Relaxed structures from a DFT study of an As vacancy near the interface of pseudomorphic In0.5Ga0.5As on InP(001)

They can include metastable forms and reference structures, such as a clean host or a free molecule. Learned potentials proposed many of the starting structures, and made any amorphous part.

A periodic cell (As55Ga24In72P40, charge -1), relaxed in r2SCAN:
191
Lattice="11.8138 0 0 0 11.8138 0 0 0 35.5036" pbc="T T T"
As 4.386 1.564 0.773
As 10.296 1.56 0.776
As 1.546 4.331 0.773
As 7.452 4.333 0.772
As 4.388 7.468 0.773
As 10.292 7.472 0.776
As 1.545 10.238 0.773
As 7.452 10.239 0.774
In 0.013 5.9 2.223
In 5.921 5.901 2.227
In 0.014 11.803 2.229
In 5.919 11.809 2.223
Ga 2.967 2.949 2.259
Ga 8.873 2.949 2.254
Ga 2.966 8.854 2.254
Ga 8.873 8.858 2.261
As 1.617 1.455 3.708
As 7.521 1.457 3.705
As 4.321 4.439 3.713
As 10.224 4.44 3.705
As 1.617 7.36 3.704
As 7.522 7.363 3.71
As 4.317 10.347 3.704
As 10.226 10.346 3.718
Ga 8.873 0.006 5.201
In 0.01 2.945 5.171
In 5.925 2.947 5.18
Ga 2.966 5.902 5.198
Ga 8.878 5.903 5.197
In 0.011 8.839 5.179
In 5.918 8.857 5.173
Ga 2.968 11.806 5.195
As 1.596 4.425 6.647
As 1.594 10.334 6.643
As 7.515 10.33 6.646
As 4.339 1.462 6.654
As 10.228 1.49 6.662
As 7.516 4.429 6.656
As 4.327 7.383 6.652
As 10.248 7.355 6.667
Ga 2.959 2.942 8.106
In 5.927 5.91 8.135
Ga 2.951 8.858 8.118
Ga 8.886 8.859 8.117
In 5.938 11.806 8.147
In 11.806 11.8 8.131
Ga 8.882 2.982 8.158
In 0.005 5.86 8.177
As 1.583 1.481 9.57
As 7.543 1.479 9.604
As 4.319 4.416 9.564
As 1.58 7.396 9.594
As 7.54 7.386 9.587
As 4.321 10.322 9.58
As 10.229 10.317 9.601
As 10.237 4.411 9.698
In 5.927 2.961 11.047
Ga 2.945 5.892 11.02
Ga 2.933 11.808 11.022
In 5.928 8.843 11.05
In 11.792 8.836 11.127
Ga 8.895 11.811 11.095
In 11.804 2.842 11.169
Ga 8.903 5.999 11.155
As 4.265 1.506 12.456
As 7.546 4.417 12.508
As 1.554 4.468 12.504
As 4.351 7.325 12.471
As 1.603 10.348 12.512
As 7.456 10.387 12.507
As 10.32 1.257 12.699
As 10.131 7.573 12.715
In 5.827 0.042 13.935
Ga 8.903 2.889 13.936
Ga 2.92 2.971 13.93
Ga 2.985 8.827 13.886
In 5.928 5.871 13.98
In 11.772 5.96 13.984
Ga 8.717 9.264 14.36
In 0.023 11.437 14.376
As 1.612 1.494 15.401
As 7.497 1.459 15.371
As 4.31 4.386 15.407
As 10.218 4.388 15.412
As 1.61 7.434 15.392
As 7.46 7.408 15.435
As 4.304 10.295 15.404
Ga 8.739 11.337 16.392
In 0.034 9.292 16.484
Ga 2.99 0.035 16.837
Ga 2.913 5.879 16.827
Ga 8.91 5.971 16.816
In 11.755 2.851 16.904
In 5.959 2.959 16.902
In 5.828 8.793 16.941
As 10.141 1.144 18.098
As 10.396 7.513 18.072
As 4.402 1.409 18.322
As 1.491 4.486 18.282
As 7.514 4.547 18.295
As 7.411 10.387 18.281
As 1.574 10.457 18.3
As 4.309 7.217 18.351
In 8.907 2.85 19.743
In 11.772 0.022 19.823
In 11.797 6.011 19.773
In 8.896 8.841 19.783
In 5.928 0.004 19.901
In 2.939 2.962 19.855
In 5.933 5.877 19.907
In 2.933 8.854 19.86
P 10.356 4.419 21.232
P 1.448 1.487 21.328
P 7.411 1.495 21.345
P 7.411 7.403 21.327
P 4.446 10.308 21.348
P 10.348 10.31 21.328
P 4.442 4.396 21.363
P 1.451 7.399 21.354
In 5.923 2.938 22.843
In 0 2.991 22.791
In 2.953 5.906 22.801
In 8.878 5.871 22.76
In 5.933 8.855 22.83
In 11.8 8.863 22.841
In 2.944 11.809 22.788
In 8.882 11.801 22.799
P 4.427 1.456 24.299
P 10.349 1.489 24.282
P 1.484 4.434 24.301
P 7.405 4.432 24.298
P 4.438 7.376 24.296
P 10.329 7.352 24.293
P 1.483 10.339 24.305
P 7.404 10.34 24.308
In 0.007 0.012 25.77
In 2.96 2.947 25.775
In 8.873 2.947 25.778
In 0.005 5.904 25.781
In 5.918 5.902 25.774
In 8.869 8.844 25.777
In 2.963 8.858 25.777
In 5.913 11.805 25.781
P 1.485 1.474 27.268
P 7.391 1.471 27.263
P 4.441 4.425 27.26
P 10.347 4.425 27.27
P 1.485 7.379 27.264
P 7.389 7.375 27.269
P 4.439 10.331 27.27
P 10.348 10.335 27.255
In 0.009 2.95 28.75
In 5.916 2.949 28.744
In 2.963 5.902 28.745
In 0.01 8.861 28.742
In 5.915 8.854 28.749
In 2.962 11.81 28.749
In 8.87 11.806 28.743
In 8.869 5.901 28.751
P 4.435 1.48 30.232
P 10.34 1.478 30.231
P 1.493 4.419 30.233
P 7.398 4.416 30.233
P 4.433 7.385 30.233
P 10.343 7.389 30.23
P 1.491 10.325 30.233
P 7.399 10.324 30.232
In 2.964 2.949 31.736
In 8.87 2.947 31.736
In 0.01 5.904 31.696
In 5.917 5.902 31.697
In 2.963 8.855 31.737
In 8.871 8.856 31.735
In 0.009 11.809 31.697
In 5.917 11.809 31.696
P 1.481 1.448 33.2
P 7.388 1.448 33.202
P 4.447 4.448 33.201
P 10.354 4.448 33.201
P 1.481 7.355 33.202
P 7.389 7.356 33.2
P 4.447 10.355 33.201
P 10.354 10.355 33.201
In 0.011 2.947 34.666
In 5.918 2.949 34.664
In 2.965 5.902 34.716
In 8.872 5.903 34.716
In 0.01 8.855 34.665
In 5.919 8.855 34.665
In 2.964 11.809 34.716
In 8.872 11.809 34.717

A periodic cell (As55Ga24In72P40, charge -1), relaxed in r2SCAN:
191
Lattice="11.8138 0 0 0 11.8138 0 0 0 35.5036" pbc="T T T"
As 4.387 1.552 0.772
As 10.296 1.55 0.776
As 1.546 4.32 0.774
As 7.453 4.321 0.772
As 4.389 7.459 0.774
As 10.295 7.456 0.77
As 1.546 10.228 0.772
As 7.454 10.226 0.776
In 0.012 5.886 2.222
In 5.92 5.885 2.224
In 0.013 11.789 2.227
In 5.919 11.794 2.221
Ga 2.968 2.932 2.255
Ga 8.873 2.932 2.254
Ga 2.967 8.84 2.254
Ga 8.878 8.834 2.255
As 1.623 1.433 3.703
As 7.527 1.433 3.701
As 4.325 4.417 3.704
As 10.229 4.418 3.702
As 1.62 7.341 3.7
As 7.53 7.337 3.704
As 4.323 10.327 3.702
As 10.237 10.313 3.705
In 0.017 2.92 5.164
In 5.926 2.922 5.171
Ga 2.97 5.877 5.186
Ga 8.88 5.872 5.195
In 0.026 8.822 5.181
In 5.928 8.832 5.163
Ga 2.974 11.783 5.193
Ga 8.878 11.774 5.18
As 4.347 1.435 6.649
As 10.251 1.421 6.627
As 1.609 4.396 6.636
As 7.525 4.386 6.65
As 4.342 7.349 6.633
As 7.518 10.303 6.64
As 10.25 7.337 6.653
As 1.622 10.301 6.651
Ga 2.969 2.914 8.102
Ga 8.892 2.883 8.104
In 0.016 5.845 8.146
In 5.932 5.877 8.118
Ga 3.001 8.826 8.122
Ga 8.887 8.828 8.111
In 0.016 11.763 8.133
In 5.933 11.768 8.146
As 1.619 1.437 9.573
As 7.549 1.419 9.603
As 10.255 4.311 9.586
As 4.339 4.379 9.56
As 1.612 7.365 9.563
As 7.531 7.355 9.571
As 4.368 10.274 9.62
As 10.234 10.29 9.595
In 5.934 2.903 11.043
Ga 8.895 5.836 10.992
Ga 2.979 5.878 11.003
Ga 2.962 11.763 11.045
In 0.01 2.827 11.12
In 0.023 8.82 11.079
In 6.022 8.847 11.132
Ga 8.892 11.753 11.12
As 4.356 1.411 12.502
As 1.631 4.389 12.462
As 7.515 4.407 12.486
As 4.337 7.345 12.471
As 10.235 7.274 12.456
As 1.554 10.373 12.534
As 10.291 1.318 12.654
As 7.668 10.243 12.666
Ga 2.985 2.932 13.923
Ga 8.921 2.952 13.924
In 0.054 5.869 13.937
Ga 2.927 8.826 13.882
In 5.895 5.867 13.97
In 5.929 11.712 13.981
Ga 9.139 8.715 14.204
In 11.774 11.601 14.354
As 1.631 1.536 15.407
As 7.455 1.552 15.383
As 10.2 4.446 15.413
As 4.24 4.453 15.41
As 7.456 7.353 15.41
As 1.481 7.521 15.389
As 4.243 10.308 15.405
In 11.247 9.256 16.027
In 0.024 3.01 16.849
Ga 2.867 6.013 16.826
In 5.867 8.857 16.842
In 5.829 3.011 16.919
Ga 8.839 5.958 16.88
Ga 2.863 11.797 16.881
Ga 8.598 0.378 17.149
As 10.333 7.514 18.087
As 1.305 10.313 18.092
As 4.323 1.385 18.323
As 7.424 4.547 18.334
As 1.514 4.589 18.322
As 4.323 7.339 18.325
As 7.412 10.442 18.312
As 10.321 1.485 18.389
In 11.763 6.077 19.798
In 8.905 8.861 19.824
In 2.825 8.954 19.768
In 5.867 0.04 19.938
In 2.926 2.992 19.864
In 8.839 3.037 19.93
In 5.871 5.947 19.909
In 0.053 11.751 19.868
P 1.439 1.519 21.348
P 10.355 4.531 21.335
P 1.447 7.459 21.35
P 7.366 7.454 21.341
P 4.372 10.332 21.335
P 7.365 1.526 21.384
P 4.415 4.439 21.373
P 10.327 10.347 21.364
In 2.932 0.037 22.814
In 8.852 0.022 22.829
In 11.793 3.011 22.822
In 2.921 5.948 22.804
In 8.839 5.962 22.82
In 5.873 8.897 22.831
In 5.886 2.986 22.871
In 11.794 8.893 22.86
P 4.408 1.493 24.327
P 10.325 1.515 24.307
P 1.467 4.466 24.314
P 7.38 4.472 24.319
P 4.408 7.404 24.311
P 10.317 7.411 24.333
P 1.468 10.376 24.323
P 7.365 10.365 24.315
In 5.893 0.021 25.8
In 11.801 0.037 25.791
In 2.936 2.981 25.796
In 8.85 2.981 25.796
In 5.89 5.935 25.794
In 11.799 5.929 25.798
In 2.941 8.886 25.794
In 8.839 8.889 25.802
P 1.468 1.497 27.284
P 7.376 1.495 27.278
P 4.424 4.45 27.279
P 10.331 4.448 27.284
P 1.469 7.401 27.278
P 7.371 7.4 27.284
P 4.424 10.353 27.284
P 10.33 10.364 27.275
In 2.946 0.015 28.762
In 8.853 0.017 28.762
In 5.899 2.969 28.758
In 11.806 2.969 28.764
In 2.945 5.923 28.761
In 8.851 5.921 28.763
In 5.898 8.874 28.764
In 11.805 8.879 28.754
P 4.425 1.492 30.242
P 10.33 1.492 30.244
P 1.482 4.431 30.243
P 7.388 4.428 30.243
P 4.423 7.398 30.244
P 10.331 7.401 30.24
P 1.48 10.336 30.241
P 7.389 10.337 30.242
In 5.906 0.004 31.706
In 11.812 0.003 31.706
In 2.953 2.957 31.745
In 8.858 2.956 31.747
In 5.905 5.91 31.706
In 11.812 5.912 31.704
In 2.951 8.864 31.746
In 8.86 8.864 31.745
P 1.476 1.45 33.205
P 7.383 1.449 33.208
P 4.442 4.449 33.207
P 10.35 4.449 33.206
P 1.476 7.356 33.206
P 7.383 7.357 33.205
P 4.442 10.356 33.206
P 10.348 10.356 33.207
In 0.005 2.945 34.669
In 5.912 2.946 34.668
In 2.958 5.899 34.721
In 8.865 5.898 34.718
In 0.005 8.853 34.668
In 5.913 8.853 34.669
In 2.958 11.806 34.719
In 8.866 11.805 34.722

A periodic cell (As55Ga24In72P40, charge -1), relaxed in r2SCAN:
191
Lattice="11.8138 0 0 0 11.8138 0 0 0 35.5036" pbc="T T T"
As 4.39 1.557 0.77
As 10.298 1.556 0.771
As 1.548 4.326 0.771
As 7.455 4.324 0.77
As 4.39 7.464 0.77
As 10.297 7.464 0.768
As 1.55 10.231 0.768
As 7.456 10.231 0.771
Ga 2.971 2.937 2.248
Ga 8.877 2.936 2.248
In 0.016 5.893 2.214
In 5.924 5.891 2.214
Ga 2.97 8.844 2.248
Ga 8.879 8.842 2.248
In 0.021 11.797 2.214
In 5.925 11.8 2.214
As 1.628 1.436 3.696
As 7.535 1.436 3.697
As 4.33 4.422 3.695
As 10.235 4.423 3.694
As 1.625 7.345 3.696
As 7.535 7.342 3.696
As 4.329 10.331 3.694
As 10.243 10.323 3.694
In 0.024 2.928 5.152
In 5.931 2.926 5.157
Ga 2.977 5.877 5.176
Ga 8.885 5.877 5.181
In 0.025 8.828 5.166
In 5.932 8.835 5.15
Ga 2.984 11.788 5.181
Ga 8.895 11.782 5.172
As 4.354 1.44 6.638
As 10.26 1.439 6.627
As 1.62 4.394 6.628
As 7.528 4.394 6.636
As 4.351 7.347 6.622
As 10.261 7.332 6.642
As 1.623 10.306 6.633
As 7.54 10.297 6.62
Ga 2.981 2.916 8.099
Ga 8.894 2.906 8.096
In 0.03 5.845 8.133
In 5.931 5.867 8.114
Ga 2.989 8.817 8.089
Ga 8.895 8.814 8.094
In 0.044 11.79 8.121
In 5.966 11.778 8.105
As 4.369 10.289 9.539
As 7.546 1.447 9.582
As 1.638 1.454 9.585
As 10.279 4.315 9.588
As 4.343 4.378 9.567
As 1.631 7.347 9.557
As 7.543 7.336 9.568
As 10.252 10.292 9.553
Ga 8.891 5.797 10.998
Ga 2.98 5.858 11.03
In 5.92 8.8 11.037
In 0.065 8.861 11.03
Ga 3.018 11.773 11.018
Ga 8.949 11.799 11.037
In 5.935 2.911 11.063
In 0.027 2.837 11.153
As 10.31 7.262 12.429
As 4.36 1.422 12.519
As 1.606 4.428 12.515
As 7.555 4.362 12.523
As 4.349 7.311 12.501
As 1.673 10.322 12.463
As 7.509 10.359 12.488
As 10.319 1.279 12.637
Ga 8.615 8.522 13.601
Ga 2.921 8.771 13.941
Ga 8.912 2.84 13.982
Ga 2.967 2.927 13.951
In 5.924 5.832 13.988
In 0.095 5.921 14.095
In 5.935 11.803 14.085
In -0.001 11.413 14.204
As 1.557 1.477 15.364
As 4.313 4.382 15.446
As 10.22 4.394 15.417
As 7.494 7.424 15.436
As 4.25 10.309 15.412
As 7.651 1.359 15.524
As 1.448 7.618 15.539
In 11.138 9.792 16.535
Ga 2.875 5.99 16.776
Ga 2.898 0.046 16.854
In 0 2.929 16.914
In 5.977 2.911 16.905
Ga 8.934 5.958 16.864
In 5.866 8.928 16.927
Ga 9.043 11.562 17.039
As 10.354 7.55 18.1
As 1.379 10.469 18.209
As 4.338 1.425 18.325
As 1.514 4.578 18.294
As 7.44 4.596 18.303
As 4.321 7.313 18.3
As 10.237 1.455 18.409
As 7.345 10.46 18.436
In 11.76 6.056 19.788
In 8.846 8.841 19.839
In 2.834 8.91 19.777
In 0.017 0.072 19.939
In 2.926 3.022 19.863
In 8.83 3.051 19.91
In 5.874 5.955 19.91
In 5.812 0.052 19.985
P 10.338 4.541 21.343
P 1.425 7.452 21.349
P 1.466 1.571 21.402
P 7.344 1.553 21.387
P 4.417 4.455 21.381
P 7.35 7.437 21.381
P 4.319 10.335 21.366
P 10.316 10.351 21.351
In 8.842 0.033 22.81
In 11.781 3.043 22.842
In 2.917 5.961 22.809
In 8.835 5.96 22.844
In 5.854 8.907 22.837
In 2.909 0.043 22.855
In 5.88 2.998 22.885
In 11.776 8.91 22.853
P 4.402 1.505 24.344
P 10.311 1.524 24.306
P 1.462 4.49 24.331
P 7.371 4.478 24.343
P 4.396 7.415 24.325
P 10.312 7.424 24.341
P 1.443 10.377 24.344
P 7.354 10.382 24.311
In 5.89 0.032 25.805
In 11.779 0.048 25.798
In 2.927 2.994 25.804
In 8.843 2.983 25.803
In 5.881 5.947 25.803
In 11.792 5.949 25.81
In 2.929 8.896 25.804
In 8.828 8.904 25.797
P 1.457 1.506 27.287
P 7.371 1.502 27.29
P 4.416 4.46 27.289
P 10.326 4.457 27.289
P 1.462 7.413 27.295
P 7.365 7.414 27.288
P 4.418 10.363 27.289
P 10.315 10.373 27.285
In 2.938 0.025 28.761
In 8.845 0.025 28.77
In 5.893 2.978 28.761
In 11.8 2.979 28.766
In 2.94 5.932 28.768
In 8.845 5.932 28.761
In 5.892 8.885 28.766
In 11.795 8.892 28.759
P 4.419 1.5 30.244
P 10.326 1.501 30.25
P 1.477 4.437 30.249
P 7.384 4.438 30.245
P 4.42 7.407 30.249
P 10.325 7.409 30.244
P 1.475 10.346 30.245
P 7.382 10.344 30.25
In 5.901 0.013 31.704
In 11.81 0.013 31.706
In 2.949 2.965 31.745
In 8.855 2.966 31.745
In 5.903 5.918 31.705
In 11.808 5.921 31.703
In 2.947 8.873 31.743
In 8.855 8.871 31.745
P 1.475 1.457 33.208
P 7.381 1.456 33.207
P 4.44 4.456 33.207
P 10.347 4.457 33.207
P 1.474 7.363 33.206
P 7.381 7.362 33.208
P 4.44 10.363 33.206
P 10.347 10.363 33.207
In 2.958 -0.001 34.715
In 0.004 2.954 34.664
In 5.911 2.953 34.663
In 2.957 5.906 34.715
In 8.864 5.905 34.716
In 0.004 8.861 34.663
In 5.911 8.86 34.664
In 8.865 11.813 34.716

A periodic cell (As55Ga24In72P40, net moment 1 μB), relaxed in r2SCAN:
191
Lattice="11.8138 0 0 0 11.8138 0 0 0 35.5036" pbc="T T T"
As 4.382 1.56 0.772
As 10.29 1.557 0.776
As 1.541 4.327 0.773
As 7.447 4.326 0.773
As 4.383 7.466 0.774
As 10.288 7.466 0.771
As 1.541 10.233 0.772
As 7.449 10.232 0.773
Ga 2.96 2.937 2.248
Ga 8.865 2.936 2.247
In 0.004 5.892 2.211
In 5.912 5.89 2.214
Ga 2.959 8.845 2.247
Ga 8.867 8.842 2.248
In 0.007 11.795 2.217
In 5.912 11.799 2.21
As 1.614 1.437 3.7
As 7.518 1.437 3.698
As 4.315 4.424 3.701
As 10.22 4.426 3.695
As 1.611 7.344 3.697
As 7.52 7.342 3.7
As 4.314 10.335 3.695
As 10.225 10.324 3.703
In 0.006 2.928 5.147
In 5.914 8.835 5.146
In 5.913 2.924 5.155
Ga 2.957 5.879 5.176
Ga 8.869 5.876 5.18
In 0.008 8.823 5.161
Ga 2.966 11.788 5.18
Ga 8.87 11.784 5.173
As 4.332 1.443 6.644
As 10.236 1.443 6.626
As 1.597 4.395 6.633
As 7.51 4.392 6.638
As 10.243 7.331 6.647
As 4.328 7.354 6.625
As 1.601 10.305 6.632
As 7.508 10.302 6.629
Ga 2.956 2.917 8.096
Ga 8.871 2.903 8.094
In 0.004 5.838 8.137
In 5.908 5.868 8.099
Ga 2.963 8.822 8.087
Ga 8.873 8.819 8.083
In 0.016 11.787 8.106
In 5.93 11.777 8.117
As 1.603 1.45 9.58
As 7.528 1.44 9.589
As 10.252 4.306 9.601
As 4.319 4.383 9.562
As 7.518 7.343 9.555
As 1.604 7.351 9.56
As 4.316 10.3 9.564
As 10.229 10.295 9.552
In 5.91 2.912 11.044
Ga 8.859 5.809 10.978
Ga 2.955 5.862 11.016
In 5.901 8.808 11.017
In 0.04 8.865 11.023
Ga 2.955 11.783 11.039
Ga 8.924 11.787 11.039
In 11.811 2.815 11.155
As 10.273 7.279 12.419
As 4.323 1.433 12.507
As 1.583 4.417 12.5
As 7.521 4.383 12.499
As 4.33 7.32 12.483
As 1.588 10.342 12.516
As 7.482 10.357 12.491
As 10.281 1.264 12.671
Ga 8.584 8.526 13.61
Ga 2.933 2.921 13.94
Ga 8.879 2.883 13.949
Ga 2.944 8.815 13.899
In 5.894 5.838 13.976
In 0.032 5.886 14.035
In 5.894 11.809 14.052
In 11.75 11.451 14.318
As 1.557 1.475 15.403
As 4.265 4.403 15.432
As 10.207 4.386 15.418
As 7.473 7.406 15.429
As 1.523 7.516 15.437
As 4.254 10.307 15.417
As 7.541 1.47 15.46
In 11.621 9.376 16.499
Ga 2.905 5.974 16.836
Ga 8.924 5.957 16.844
Ga 2.937 0.054 16.869
In 0.006 2.951 16.924
In 5.931 2.984 16.92
In 5.882 8.926 16.921
Ga 8.959 11.746 16.879
As 10.344 7.532 18.114
As 4.368 1.431 18.335
As 1.523 4.576 18.315
As 7.466 4.598 18.312
As 4.354 7.317 18.315
As 1.477 10.475 18.276
As 10.255 1.43 18.37
As 7.424 10.478 18.35
In 11.788 6.065 19.812
In 2.908 8.906 19.837
In 8.868 8.883 19.841
In 0.008 0.052 19.938
In 2.942 3.009 19.883
In 8.857 3.032 19.903
In 5.903 5.951 19.928
In 5.884 0.048 19.956
P 10.358 4.535 21.33
P 1.469 1.554 21.389
P 7.375 1.551 21.384
P 4.435 4.452 21.382
P 1.454 7.457 21.363
P 7.382 7.452 21.367
P 4.393 10.351 21.37
P 10.335 10.35 21.367
In 2.938 0.043 22.849
In 8.861 0.038 22.831
In 11.801 3.04 22.844
In 2.939 5.954 22.826
In 8.857 5.96 22.839
In 5.901 2.994 22.887
In 5.894 8.906 22.857
In 11.801 8.907 22.873
P 4.42 1.505 24.34
P 10.333 1.529 24.309
P 1.478 4.484 24.331
P 7.391 4.48 24.333
P 4.42 7.416 24.323
P 10.329 7.419 24.341
P 1.471 10.382 24.34
P 7.381 10.383 24.325
In 5.904 0.032 25.814
In 11.802 0.049 25.802
In 2.944 2.99 25.811
In 8.857 2.987 25.808
In 5.899 5.944 25.808
In 11.808 5.944 25.816
In 2.949 8.894 25.81
In 8.85 8.899 25.811
P 1.472 1.507 27.29
P 7.384 1.505 27.289
P 4.43 4.46 27.288
P 10.338 4.457 27.291
P 1.476 7.413 27.292
P 7.379 7.413 27.289
P 4.431 10.364 27.291
P 10.335 10.374 27.284
In 2.949 0.023 28.768
In 8.856 0.025 28.772
In 5.903 2.977 28.766
In 11.81 2.977 28.771
In 2.95 5.93 28.771
In 8.856 5.93 28.768
In 5.903 8.883 28.771
In 11.808 8.889 28.764
P 4.426 1.501 30.247
P 1.484 4.439 30.249
P 7.391 4.438 30.248
P 10.333 7.41 30.245
P 1.483 10.346 30.247
P 7.391 10.346 30.249
P 10.333 1.501 30.25
P 4.426 7.407 30.25
In -0.001 0.011 31.708
In 5.905 0.011 31.707
In 2.953 2.964 31.748
In 8.859 2.965 31.749
In 5.906 5.917 31.708
In 11.812 5.919 31.706
In 2.951 8.872 31.748
In 8.86 8.871 31.747
P 1.475 1.458 33.209
P 7.382 1.457 33.21
P 4.44 4.457 33.209
P 10.348 4.458 33.209
P 1.474 7.364 33.209
P 7.382 7.364 33.209
P 4.44 10.364 33.209
P 10.347 10.364 33.209
In 0.001 2.951 34.666
In 5.908 2.952 34.664
In 2.954 5.905 34.717
In 8.861 5.904 34.717
In 0.001 8.859 34.664
In 5.908 8.858 34.665
In 2.954 11.812 34.717
In 8.862 11.811 34.718

A periodic cell (As55Ga24In72P40, net moment 1 μB), relaxed in r2SCAN:
191
Lattice="11.8138 0 0 0 11.8138 0 0 0 35.5036" pbc="T T T"
As 4.383 1.554 0.771
As 10.291 1.55 0.776
As 1.542 4.32 0.773
As 7.448 4.321 0.773
As 4.384 7.459 0.774
As 10.29 7.458 0.771
As 1.541 10.227 0.773
As 7.449 10.226 0.774
In 0.006 5.885 2.215
In 5.914 5.884 2.219
Ga 2.961 8.839 2.25
In 0.006 11.787 2.222
In 5.913 11.793 2.214
Ga 2.962 2.931 2.25
Ga 8.867 2.931 2.25
Ga 8.87 8.835 2.25
As 1.617 1.431 3.7
As 7.519 1.431 3.699
As 4.318 4.417 3.703
As 10.223 4.419 3.698
As 1.614 7.338 3.698
As 7.524 7.337 3.701
As 4.316 10.328 3.698
As 10.226 10.315 3.706
In 0.01 2.92 5.151
In 5.918 2.919 5.162
Ga 2.963 5.875 5.18
Ga 8.874 5.872 5.185
In 0.014 8.816 5.168
In 5.92 8.831 5.151
Ga 2.967 11.782 5.183
Ga 8.868 11.776 5.177
As 4.336 1.435 6.646
As 10.242 1.43 6.625
As 1.601 4.39 6.634
As 7.517 4.386 6.642
As 4.335 7.35 6.628
As 1.608 10.298 6.638
As 7.507 10.3 6.639
As 10.246 7.329 6.653
Ga 2.961 2.911 8.096
Ga 8.881 2.893 8.094
In 0.008 5.832 8.14
In 5.921 5.871 8.104
Ga 2.979 8.822 8.098
Ga 8.879 8.822 8.095
In 0.009 11.767 8.113
In 5.919 11.766 8.134
As 1.605 1.435 9.572
As 7.533 1.431 9.587
As 10.249 4.305 9.601
As 4.33 4.379 9.557
As 1.612 7.349 9.555
As 7.526 7.345 9.562
As 4.328 10.282 9.6
As 10.227 10.292 9.576
In 5.922 2.907 11.036
Ga 8.88 5.832 10.993
Ga 2.969 5.864 11.004
In 0.024 8.821 11.035
Ga 2.945 11.772 11.044
In 0.003 2.812 11.13
In 5.965 8.824 11.068
Ga 8.883 11.767 11.069
As 10.25 7.289 12.444
As 4.335 1.421 12.498
As 1.607 4.391 12.476
As 7.521 4.391 12.491
As 4.339 7.327 12.472
As 1.557 10.332 12.526
As 7.574 10.291 12.565
As 10.272 1.281 12.659
Ga 2.951 2.912 13.924
Ga 8.918 2.932 13.93
Ga 2.946 8.811 13.883
In 0.04 5.878 13.955
In 5.92 5.869 13.969
Ga 9.006 8.779 13.989
In 5.9 11.736 13.982
In 11.731 11.491 14.306
As 1.574 1.474 15.392
As 7.46 1.536 15.389
As 4.254 4.429 15.398
As 10.205 4.43 15.411
As 7.499 7.405 15.395
As 1.533 7.479 15.397
As 4.248 10.304 15.407
In 11.551 9.27 16.337
Ga 2.905 5.975 16.831
Ga 8.866 5.968 16.847
In 5.88 8.87 16.848
Ga 2.909 0.022 16.867
In 0.025 2.993 16.855
In 5.857 3.021 16.92
Ga 8.589 0.366 17.161
As 10.333 7.514 18.101
As 1.415 10.4 18.199
As 4.345 1.409 18.327
As 1.524 4.574 18.313
As 7.447 4.575 18.32
As 4.35 7.323 18.314
As 7.408 10.442 18.331
As 10.313 1.48 18.388
In 11.789 6.068 19.801
In 2.883 8.913 19.809
In 8.905 8.876 19.843
In 2.935 2.998 19.879
In 8.843 3.051 19.93
In 5.892 5.947 19.921
In 0.029 11.791 19.919
In 5.87 0.049 19.953
P 10.363 4.54 21.331
P 7.379 7.457 21.347
P 1.452 1.533 21.366
P 7.372 1.539 21.382
P 4.426 4.445 21.376
P 1.452 7.456 21.356
P 4.386 10.339 21.351
P 10.33 10.348 21.379
In 2.936 0.039 22.835
In 8.853 0.035 22.842
In 11.798 3.025 22.837
In 2.933 5.949 22.82
In 8.85 5.965 22.833
In 5.888 8.9 22.848
In 5.893 2.991 22.882
In 11.804 8.895 22.876
P 4.415 1.498 24.331
P 10.33 1.524 24.309
P 1.473 4.474 24.322
P 7.387 4.477 24.323
P 4.417 7.41 24.315
P 10.324 7.414 24.338
P 1.473 10.378 24.331
P 7.372 10.374 24.321
In 5.897 0.025 25.812
In 11.803 0.042 25.8
In 2.94 2.984 25.807
In 8.853 2.986 25.806
In 5.896 5.939 25.803
In 11.804 5.934 25.812
In 2.948 8.888 25.806
In 8.845 8.893 25.811
P 1.471 1.501 27.286
P 7.38 1.5 27.282
P 4.428 4.454 27.282
P 10.335 4.452 27.288
P 1.473 7.406 27.284
P 7.375 7.405 27.286
P 4.428 10.357 27.288
P 10.333 10.369 27.279
In 2.946 0.017 28.768
In 8.854 0.02 28.769
In 5.901 2.971 28.765
In 11.807 2.971 28.771
In 2.948 5.924 28.768
In 8.853 5.925 28.769
In 5.9 8.877 28.77
In 11.807 8.882 28.761
P 4.425 1.495 30.244
P 10.331 1.495 30.247
P 1.483 4.433 30.246
P 7.388 4.432 30.245
P 4.424 7.401 30.247
P 10.332 7.404 30.242
P 1.481 10.339 30.244
P 7.389 10.34 30.245
In 5.904 0.005 31.708
In 11.811 0.005 31.708
In 2.951 2.958 31.748
In 8.857 2.959 31.749
In 5.904 5.911 31.708
In 11.811 5.913 31.707
In 2.95 8.866 31.748
In 8.859 8.866 31.747
P 1.474 1.451 33.207
P 7.381 1.451 33.208
P 4.44 4.451 33.208
P 10.347 4.451 33.208
P 1.474 7.358 33.207
P 7.381 7.358 33.206
P 4.439 10.358 33.208
P 10.347 10.358 33.208
In 0.001 2.945 34.668
In 5.908 2.947 34.666
In 2.955 5.899 34.719
In 8.861 5.899 34.718
In 0.002 8.853 34.666
In 5.909 8.853 34.667
In 2.954 11.806 34.719
In 8.862 11.806 34.72
